According to transition-state theory on rev-vdW-DF2//r²SCAN+rVV10, HfCl4 adsorbed on a full inhibitor layer of (dimethylamino)trimethylsilane (bound by SiMe3(NMe2) + H* → SiC3H9* + C2H7N; 2.8 per nm²), less one molecule per cell, on OH-terminated amorphous SiO$_{2}$ (4.1 OH nm⁻²) (supercell area 1.45 nm², p$_{gas}$ = 10 Pa) (remark: not checked against measurements; one patch of a glass that a learned potential made; the slab has a lower form; with estimated vibrations) has a log10 θ$_{mol}$,eq (fractional, non-reactive) at 250 °C of -6.7.